First-principles data

Calculations on a neutral H interstitial in Ba2F2BrI (space group P4mm) (24-atom cell) with DFT-PBEsol yield a net spin moment of the cell of 1 μB.
With LDA+U, we obtain for K substituting for Sc in thortveitite (Sc2Si2O7) (space group C2/m) (1 in 6) a net spin moment of the cell of 2 μB and a largest spin moment on one atom of 0.279 μB.
Calculations on neutral antisite Al on the Pt sublattice (AlPt) in AlPtTa (space group F-43m, cubic) (24-atom cell) with TASK yield a net spin moment of the cell of 2.995 μB and a largest spin moment on one atom of 0.552 μB.
Calculations on a Sn substitutional on Sb (SnSb) in Li2CsSb (space group Pmmn, orthorhombic) (1 in 8) with MGGAC yield a net spin moment of the cell of 1 μB and a largest spin moment on one atom of 0.298 μB.
Calculations on a Sc substitutional on Sr (ScSr) in MgSrH4 (space group Cmc2_1, orthorhombic) (1 in 8) with DFT-PBEsol yield a net spin moment of the cell of 1 μB and a largest spin moment on one atom of 0.247 μB.
With r²SCAN+D3(BJ), we obtain for neutral interstitial F (F_i) in V2Te9 (space group C2/c, monoclinic) (44-atom cell) (remark: doubtful: the cells may be in different spin or electronic states, so their differences needn't come from the stated change) a net spin moment of the cell of 5.031 μB and a largest spin moment on one atom of 1.551 μB.
Calculations on an Ir substitutional on Ti (IrTi) in rutile (TiO2) (1 in 8) with vdW-DF-cx (remark: doubtful: the moment doesn't fit the electron count, so bands are partly filled on this k-mesh) yield a net spin moment of the cell of 0.883 μB and a largest spin moment on one atom of 0.478 μB.
With AM05, we obtain for a Sr substitutional on Y (SrY) in M'-TaYO4 (1 in 4) (remark: doubtful: the moment doesn't fit the electron count, so bands are partly filled on this k-mesh) a net spin moment of the cell of 0.669 μB and a largest spin moment on one atom of 0.066 μB.
With r²SCAN+rVV10, we obtain for a Bi substitutional on Ca (BiCa) (next to 5 Br and 1 Cl) in ordered CaBr1.5Cl0.5 (space group Pm, monoclinic) (1 in 8) a net spin moment of the cell of 1 μB and a largest spin moment on one atom of 0.440 μB.
Calculations on a Co substitutional on Ag (CoAg) in AgNaO (space group Cmme, orthorhombic) (1 in 8) with DFT-PBEsol yield a net spin moment of the cell of 2 μB and a largest spin moment on one atom of 1.686 μB.
With r²SCAN+D3(BJ), we obtain for neutral antisite Ga on the As sublattice (GaAs) (site 1 of 6) in GaIn6PAs6 (space group R3m, rhombohedral) (42-atom cell) (remark: doubtful: the moment doesn't fit the electron count, so bands are partly filled on this k-mesh) a net spin moment of the cell of 0.667 μB and a largest spin moment on one atom of 0.122 μB.
With DFT-PBEsol, we obtain for Ge substituting for N in Ba2AuN (space group R-3m) (1 in 13) a net spin moment of the cell of 1 μB and a largest spin moment on one atom of 0.437 μB.
Calculations on a neutral vacant Li site (VLi) in double perovskite MoLa2LiO6 (40-atom cell) with DFT-PBEsol yield a net spin moment of the cell of 3 μB and a largest spin moment on one atom of 0.429 μB.
Calculations on a Sn substitutional on Te (SnTe) in cubic CdTe (1 in 16) with DFT-PBEsol (remark: doubtful) yield a net spin moment of the cell of 0.236 μB and a largest spin moment on one atom of 0.029 μB.
Calculations on neutral antisite Ga on the Sb sublattice (GaSb) (next to 2 Al and 2 Ga) in ordered Ga0.75Al0.25Sb (space group C222_1, orthorhombic) (32-atom cell) with DFT (r2SCAN) (remark: doubtful: the moment doesn't fit the electron count, so bands are partly filled on this k-mesh) yield a net spin moment of the cell of 0.889 μB and a largest spin moment on one atom of 0.111 μB.
With DFT (r2SCAN), we obtain for a S substitutional on Cl (SCl) (1-fold site) in diaboleite (H4Pb2CuO4Cl2) (1 in 4) a net spin moment of the cell of 3 μB and a largest spin moment on one atom of 0.808 μB.